Simulation summary

## Mn2RuOs in Fm-3m
DFT (r2SCAN) results
highest magnetic moment on any atom: 3.32 μB
spontaneous magnetization: 1.34 T
absolute DOS spin polarization at E_F: 73 %
min(E_non-FM) − E_FM: 61 meV per magnetic atom